{"formula": "wurtzite AlN", "case": "Ta_Al, charge -1, spin 3/2, about Cs symmetry, nucleus: Al with 4 N at 1.85 to 1.91 Å, 3.34 Å from the atom with the most spin", "xc": "DD-PBE0 on HSE06 geometries", "remark": "sensitive to the k-mesh; the isotropic part lacks core polarization", "²⁷Al isotropic hyperfine coupling constant [MHz]": 11.2, "b(²⁷Al) = (A∥ − A_iso)/2 [MHz]": 0.66}
{"formula": "sapphire (Al2O3)", "case": "(C_O–Cl_O) defect complex, charge 0, spin 1/2, about C1 symmetry, nucleus: Al with 5 O at 1.84 to 2.22 Å and 1 C at 1.97 Å, 1.97 Å from the atom with the most spin", "xc": "DD-PBE0 on HSE06 geometries", "remark": "the isotropic part lacks core polarization", "²⁷Al isotropic hyperfine coupling constant [MHz]": 29.6, "b(²⁷Al) = (A∥ − A_iso)/2 [MHz]": 4.54}